{"formula": "a-InGaZnO4 (low density, 4.75 g/cc)", "case": "O atom (bonded to 2 In and 1 Ga; 3.94 Å from the defect) at an O vacancy (charge 0; the missing O was bonded to 3 In; nearest metals In at 1.9 Å, In at 2.0 Å, In at 3.0 Å, Zn at 3.3 Å and In at 3.6 Å)", "xc": "r²SCAN", "remark": "such values missed their lab check; a learned potential made the glass", "¹⁷O quadrupolar coupling constant C_Q [MHz]": 4.33, "EFG tensor asymmetry": 0.32}